* Na2CaVO(PO4)2 (space group Pnma): r²SCAN+U conduction-band effective mass 15.00 m₀
* rhombohedral Cl6 Fr1 U1 (space group R-3m, #166): r²SCAN+U conduction-band effective mass 9.20 m₀
* LiTlMgF6 (space group P42nm): r2SCAN meta-GGA conduction-band effective mass 0.76 m₀
* monoclinic B2 Ba1 H2 O5 (space group P2/c, #13): r2SCAN meta-GGA conduction-band effective mass 0.57 m₀
* Sr2AuN (space group R3m): r2SCAN meta-GGA conduction-band effective mass 0.27 m₀
* monoclinic C6H6S5 (space group P2_1/c, #14): r²SCAN+rVV10 conduction-band effective mass 3.00 m₀
* orthorhombic K3 Mo3 O12 Sc1 (space group Pca2_1, #29): r2SCAN meta-GGA conduction-band effective mass 5.50 m₀
* monoclinic F6 Mo1 Rb3 (space group P2_1/c, #14): r²SCAN+U conduction-band effective mass 0.53 m₀
* monoclinic Cr2 K4 O7 (space group C2, #5): r²SCAN+U conduction-band effective mass 26.00 m₀
* orthorhombic Rh2 Sb2 Ta1 Y1 (space group Pmn2_1, #31): r2SCAN meta-GGA conduction-band effective mass 1.00 m₀
* monoclinic Co2 F7 Tl3 (space group C2, #5): r²SCAN+U+rVV10 conduction-band effective mass 0.75 m₀
* RbLiPbO3 (space group P21/m): r2SCAN meta-GGA conduction-band effective mass 0.48 m₀
* tetragonal Mo1 O4 Ta1 (space group I4_1md, #109): r²SCAN+U conduction-band effective mass 1.20 m₀
* Cs2NiU3O12 (space group R-3m): r²SCAN+U conduction-band effective mass 43.00 m₀
* monoclinic manganese gallium sulfide (space group C2/c, #15): r2SCAN meta-GGA conduction-band effective mass 0.45 m₀
* triclinic C6H10N2O2 (space group P-1, #2): r²SCAN+rVV10 conduction-band effective mass 4.00 m₀